Calculated properties

a-SiO2 surface at a coverage of 4.1 OH/nm², band of the bend of OH bonded to Si (the highest in wavenumber of 4 such; one mode per cell) at the reacting site before the step O-H* + Hf(NEtMe)4 → O-Hf(NEtMe)3* + HNEtMe, A_cell = 1.5 nm²
functional: r2SCAN+rVV10
remark: not checked against measurements; one small patch, and a learned potential made the glass
absolute IR intensity A per cell (E-field perpendicular to the surface): 29 km/mol